| Crystal | System | Functional | Remark | Thermochemical threshold energy at 0 K [eV] |
|---|---|---|---|---|
| gas-phase dissociative electron attachment e⁻ + Ru(acac) → Ru + acac⁻ | acac: acetylacetonato | PBE0-D3(BJ)//ωB97X-D3(BJ) | not checked against measurements; a ground state's spin is unsure; an atom's spin-orbit lowering may be too small | 0.52 |
| the gas-phase dissociative electron attachment e⁻ + SrS → Sr + S⁻ | - | ωB97M-V//ωB97X-D3(BJ) | not checked against measurements | 1.24 |
| gas-phase dissociative electron attachment e⁻ + SiMe2I → SiMe2 + I⁻ | - | r2SCAN-D4//ωB97X-D3(BJ) | not checked against measurements | -0.33 |
| reaction SiF(OSiH3)(g) + e⁻ → Si(OSiH3)(g) + F⁻(g) | - | r2SCAN-D4//ωB97X-D3(BJ) | not checked against measurements | 3.17 |
| the gas-phase ion-pair formation e⁻ + InMe2Et → InMe2⁺ + C2H5⁻ + e⁻ | - | r2SCAN-D4//ωB97X-D3(BJ) | not checked against measurements | 8.50 |
| the gas-phase dissociative electron attachment e⁻ + CH3CO → CH2=C=O + H⁻ | parent molecule: acetyl radical | r2SCAN-D4//ωB97X-D3(BJ) | not checked against measurements | 1.11 |
| the gas-phase dissociative electron attachment e⁻ + SbH2(SMe) → SbH2⁻ + SMe | - | ωB97M-V//ωB97X-D3(BJ) | not checked against measurements | 1.01 |
| gas-phase dissociative electron attachment e⁻ + Ta(tBu)Cl4 → TaCl4⁻ + tBu | - | PBE0-D3(BJ)//ωB97X-D3(BJ) | not checked against measurements; a ground state's spin is unsure | 0.00 |
| gas-phase dissociative ionization e⁻ + SiH3Ph → SiH2Ph⁺ + H + 2 e⁻ | - | PBE0-D3(BJ)//ωB97X-D3(BJ) | not checked against measurements | 10.45 |
| reaction CCl2Br(g) + e⁻ → CClBr⁺(g) + Cl(g) + 2e⁻ | - | PBE0-D3(BJ)//ωB97X-D3(BJ) | not checked against measurements | 11.93 |
| polar dissociation of an isolated IrH(CO)2 molecule to Ir(CO)2⁺ and H⁻ by electron impact | - | ωB97M-V//ωB97X-D3(BJ) | not checked against measurements; a ground state's spin is unsure | 10.38 |
| gas-phase dissociative electron attachment e⁻ + PMe2(NEt2) → PMe2 + NEt2⁻ | - | B2GP-PLYP-D3(BJ)//ωB97X-D3(BJ) | not checked against measurements | 2.22 |
| gas-phase ion-pair formation e⁻ + ZrCl4(PMe3) → ZrCl4⁻ + PMe3⁺ + e⁻ | - | PBE0-D3(BJ)//ωB97X-D3(BJ) | not checked against measurements | 7.10 |
| polar dissociation of an isolated POCl2 molecule to PCl2⁺ and O⁻ by electron impact | - | B2GP-PLYP-D3(BJ)//ωB97X-D3(BJ) | not checked against measurements | 12.01 |
| polar dissociation of an isolated YHCl2 molecule to YCl2⁺ and H⁻ by electron impact | - | ωB97M-V//ωB97X-D3(BJ) | not checked against measurements | 8.88 |
| gas-phase dissociative electron attachment e⁻ + BCl2(NMe2) → BCl2⁻ + NMe2 | - | r2SCAN-D4//ωB97X-D3(BJ) | not checked against measurements | 3.87 |
| the gas-phase dissociative ionization e⁻ + AlMe3(OMe2) → AlMe2(OMe2) + CH3⁺ + 2 e⁻ | - | B2GP-PLYP-D3(BJ)//ωB97X-D3(BJ) | not checked against measurements | 13.40 |
| the gas-phase ion-pair formation e⁻ + InCl2(NEt2) → InCl(NEt2)⁺ + Cl⁻ + e⁻ | - | ωB97M-V//ωB97X-D3(BJ) | not checked against measurements | 7.04 |
| the gas-phase dissociative ionization e⁻ + SiH2F → SiH2 + F⁺ + 2 e⁻ | - | B2GP-PLYP-D3(BJ)//ωB97X-D3(BJ) | not checked against measurements | 22.81 |
| gas-phase dissociative ionization e⁻ + GaMe3(PMe3) → GaMe3⁺ + PMe3 + 2 e⁻ | - | ωB97M-V//ωB97X-D3(BJ) | not checked against measurements | 9.29 |
| electron-induced ionization and fragmentation of an isolated RuH2(CO)3 molecule into a rearranged RuH2(CO)2⁺ ion and a neutral CO fragment (2 outgoing electrons) | - | CCSD(T)//ωB97X-D3(BJ) | not checked against measurements | 9.81 |
| the gas-phase dissociative electron attachment e⁻ + NHMe → CH3⁻ + NH | parent molecule: methylaminyl radical | CCSD(T)//ωB97X-D3(BJ) | not checked against measurements | 3.20 |
| gas-phase dissociative ionization e⁻ + GeHMeCl2 → GeHMeCl⁺ + Cl + 2 e⁻ | - | B2GP-PLYP-D3(BJ)//ωB97X-D3(BJ) | not checked against measurements | 11.54 |
| gas-phase dissociative electron attachment e⁻ + TeMe(SMe) → TeMe⁻ + SMe | - | B2GP-PLYP-D3(BJ)//ωB97X-D3(BJ) | not checked against measurements | 0.52 |
| reaction WSF4(g) + e⁻ → WF4⁺(g) + S(g) + 2e⁻ | - | ωB97M-V//ωB97X-D3(BJ) | not checked against measurements | 13.69 |
| the gas-phase dissociative ionization e⁻ + BH(NEt2) → B(NEt2) + H⁺ + 2 e⁻ | - | CCSD(T)//ωB97X-D3(BJ) | not checked against measurements | 16.50 |
| gas-phase dissociative ionization e⁻ + AsH2(NHtBu) → AsH2⁺ + NHtBu + 2 e⁻ | - | B2GP-PLYP-D3(BJ)//ωB97X-D3(BJ) | not checked against measurements | 11.86 |
| dissociative electron ionisation of an isolated SO molecule (products: S, O⁺, 2 e⁻) | - | ωB97M-V//ωB97X-D3(BJ) | not checked against measurements; unsure, as CCSD(T) disagrees | 19.19 |
| the gas-phase dissociative electron attachment e⁻ + MgHEt → MgH + C2H5⁻ | - | ωB97M-V//ωB97X-D3(BJ) | not checked against measurements | 2.72 |
| dissociative electron ionisation of isolated GaH(NH2) (products: GaH, NH2⁺, 2 e⁻) | - | PBE0-D3(BJ)//ωB97X-D3(BJ) | not checked against measurements | 13.29 |
| the gas-phase dissociative electron attachment e⁻ + SnCl3Br → SnCl2Br + Cl⁻ | - | PBE0-D3(BJ)//ωB97X-D3(BJ) | not checked against measurements | -0.07 |
| gas-phase dissociative electron attachment e⁻ + 4-CF3C6H4NH2 → C7H4F3 (SMILES FC(F)(F)c1cc[c]cc1) + NH2⁻ | parent molecule: 4-(trifluoromethyl)aniline | PBE0-D3(BJ)//ωB97X-D3(BJ) | not checked against measurements | 3.98 |